Computed values

Cl4MgZn (space group C2/m, #12), free-standing 2D crystal, layer count 1 | PBE+D3(BJ) | CBM effective mass 0.48 m_e
BaO6SrTiZr (space group Pmm2, #25) | DFT-PBEsol | CBM effective mass 0.61 m_e
W2S3Te (space group Pmn21) | DFT (LDA) (remark: doubtful) | CBM effective mass 0.54 m_e
PtS2 (space group P-3m1, #164), free-standing 2D crystal, 3-layer-thick film | LDA (VWN) | CBM effective mass 0.35 m_e
P-AuBr, free-standing 2D crystal, layer count 1 | revTPSS (remark: doubtful) | CBM effective mass 1.79 m_e
CdMg2O3SZn (space group Pm, #6) | DFT-r2SCAN | CBM effective mass 0.27 m_e
AlSe (space group C2/m), sheet, 4 layers | r2SCAN+D4 | CBM effective mass 0.37 m_e
GeS2Sn (space group P2_1/m, #11), free-standing 2D crystal, 2-layer-thick film | DFT (LDA) | CBM effective mass 0.24 m_e
MoO9Te2 (space group P-3m1, #164) | DFT-PBE (remark: doubtful: the gap is so narrow that the bands may be inverted) | CBM effective mass 0.22 m_e
Cd4SeS2Te (space group Pm) | DFT-PBE | CBM effective mass 0.07 m_e
HfO4Zr (space group I-4m2, #119) | PBEsol+U | CBM effective mass 0.62 m_e
F4MgZn (space group I4_1md, #109) | DFT-PBEsol | CBM effective mass 0.49 m_e